Task: estimate the PBE result for Ni2ZnO4 spinel (spins antiparallel between neighbouring (001) planes).
Answer: average volume per atom 10 Å^3/atom

Task: estimate the AM05 result for tetragonal SnZrSr2O6 (I4/m, tetragonal).
Answer: average volume per atom 14 Å^3/atom

Task: estimate the r2SCAN result for alpha-WB (I41/amd) (+1.6% biaxial strain in the (001) plane, other dimensions held).
Answer: mean density of states in a window of roughly ±0.2 eV centred on EF 0.291 states/eV per atom, total energy per atom referenced to zero strain 12.81 meV atom⁻¹ and mean in-plane stress σ∥ (positive = tensile) 12.30 GPa

Q: What does optB88-vdW give for tetragonal CoPdCaP2 (I-4m2, tetragonal) (remark: doubtful: it includes the strain energy of another functional's geometry)?
A: The heat of formation is -0.8 eV/atom.

Q: What does PBEsol give for orthorhombic TaCu3Se2S2 (Cmm2, orthorhombic) (-1% (001) biaxial strain)?
A: The unit cell dimension a is 7.596 Å, the cell parameter along the b axis is 7.855 Å, the length of lattice vector c is 5.535 Å, the crystallographic density Dx is 5.970 g/cm3, the ⟨dNN⟩ is 2.338 Å and the minimum first-shell coordination distance d_min of Se is 2.438 Å.

Task: estimate the PBEsol result for Ga2AlAs2Sb (P3m1).
Answer: elastic constant C44 32.13 GPa, Poisson's ratio (Voigt–Reuss–Hill average) 0.260, Vickers hardness predicted by an empirical model 5.360 GPa, polycrystalline P-wave velocity 4.757 km/s, transverse acoustic velocity vT in polycrystalline form 2.710 km/s and elastic-constant Debye temperature TD 306.4 K

Q: What does AM05 give for cubic CuSe (F-43m, cubic)?
A: The calculated band gap is 0.0 eV.

Q: What does r²SCAN+D3(BJ) give for K2SnBrClI4 (I4mm)?
A: The calculated band gap is 0.7 eV.

Task: estimate the PBEsol result for PbCdS2 (R-3m).
Answer: crystallographic density Dx 7.058 g/cm3, ⟨dNN⟩ 2.780 Å, unit cell dimension a 4.000 Å, length of lattice vector c 19.55 Å and S-site bond length averaged over the 6 nearest neighbours 2.830 Å

Task: estimate the GFN1-xTB (tight binding) result for rhombohedral Sn2Si3Ge5 (R3m, rhombohedral) (under uniaxial strain of -4.5% in the [1-100] direction).
Answer: average volume per atom 25 Å^3/atom

Task: estimate the PBEsol result for trigonal MoZr2N3 (P-3m1, trigonal).
Answer: mean density of states in a window of roughly ±0.2 eV centred on EF 0.491 states/eV per atom

Q: What does PBE+D3 give for trigonal In4N3As (P3m1, trigonal) (remark: doubtful: it includes the strain energy of another functional's geometry)?
A: The heat of formation is 0.1 eV/atom.